Simulation summary

Calculations on Cu3 Ga1 Hf2 (R-3m, rhombohedral) with PBEsol yield a bulk modulus B of 146 GPa.
With MACE-MPA-0 (machine-learned potential), we obtain for C4 Ta1 Ti3 (Pm-3m, cubic) a bulk modulus B of 300 GPa.